First-principles data

Y₃Mn₂Ru₄ (space group P1̄); DFT (r2SCAN); shortest Mn–Ru distance: 2.63 angstrom; first-neighbor distance r(Mn–Mn): 2.64 angstrom; first-neighbor distance r(Ru–Ru): 2.64 angstrom; shortest Y–Ru distance: 3.06 angstrom
Ti₈Ta (space group I4/mmm); DFT (r2SCAN); lightness in the CIE L*a*b* color space: 76; CIE 1976 a* coordinate: 2; yellowness (b*): 1; metric chroma C*_ab: 2
Ba3Cr2PuO9 (space group P-3m1); r²SCAN+U; formation energy per atom: -2.84 eV atom⁻¹
MoCrRhIr (space group Pmmm); r²SCAN + SOC; magnetocrystalline anisotropy coefficient: 4.61 MJ/m³; MCA energy: 1.6 meV per magnetic atom; μ₀H_a: 35 T; magnetic hardness parameter κ: 7.32; upper limit of the energy product: 22 kJ/m³; spin magnetization: 0.33 T
ScBr2Cl (space group C2/m); r²SCAN+rVV10; elastic stiffness constant C44: 3.7 GPa; elastic stiffness constant C55: 4.7 GPa; elastic stiffness constant C66: 12.5 GPa; elastic stiffness constant C15: -0.1 GPa; elastic stiffness constant C25: -0.4 GPa; elastic stiffness constant C35: -0.4 GPa
SiAs (space group Cmc2₁); r²SCAN+rVV10; formation energy per atom: -0.11 eV atom⁻¹
C₁₀H₅BrO₃ (space group P1̄); r²SCAN+rVV10; elastic stiffness constant C11: 32.0 GPa; elastic stiffness constant C12: 8.8 GPa; elastic stiffness constant C13: 11.1 GPa; elastic stiffness constant C22: 19.1 GPa; elastic stiffness constant C23: 8.4 GPa; elastic stiffness constant C33: 40.9 GPa
RbMnAs (space group P4/nmm); r²SCAN+rVV10; G: 18.5 GPa; elastic modulus (E): 45.5 GPa; Poisson's coefficient ν: 0.23; crystal density: 4.58 g cm⁻³; inverse volume compressibility: 27.1 GPa; universal anisotropic index: 1.4
ThReCl (space group P3̄m1); r²SCAN+rVV10; calculated energy band gap: 0.00 eV
TiMnRuGe (space group I4̄m2); DFT (r2SCAN); solar-weighted absorptance of an optically thick sample: 46 %; luminous transmittance of a 10 nm thick film: 19 %; width of the hyperbolic region: 0.00 eV; mean ε2 over 800–2500 nm (interband only, no Drude term): 36
Na₂SO₃ (space group P3̄); DFT (r2SCAN); elastic stiffness constant C15: -1.6 GPa
β-DyAl₃; DFT (r2SCAN); PDOS(E_F) of dysprosium 5d orbitals per eV per atom of Dy: 0.40; PDOS(E_F) of aluminum 3p orbitals per eV per atom of Al: 0.18
BaMg2Ag (space group R3m); DFT (r2SCAN); imaginary part of the interband dielectric function at 3 eV: 7.1; imaginary part of the interband dielectric function at 5 eV: 2.4
C₆H₄BClF₃NO₂ (space group C2/c); r²SCAN+rVV10; shortest C–Cl distance: 1.73 angstrom
YNi2Al3 (space group P6/mmm); DFT (r2SCAN); Y 4d orbital occupancy per atom: 2.1; E_F-referenced center of mass of the occupied Y 4d partial DOS: -2.19 eV; Ni 3d orbital occupancy per atom: 8.9; E_F-referenced center of mass of the occupied Ni 3d partial DOS: -1.98 eV; Al 3p orbital occupancy per atom: 2.4; E_F-referenced center of mass of the occupied Al 3p partial DOS: -3.41 eV
YNi₄ZnSn₂ (space group R3̄m); DFT (r2SCAN); width of the hyperbolic region: 0.00 eV; mean ε2 over 800–2500 nm (interband only, no Drude term): 31